First-principles data

HfZrTiSiO₈ (space group I4̄m2, no. 119)
functional: DFT-LDA
remark: doubtful: it includes the strain energy of another functional's geometry
excess enthalpy over a mechanical mixture of I4̄m2 Zr₂TiSiO₈ and I4̄m2 Hf₂TiSiO₈: -2.021 meV per atom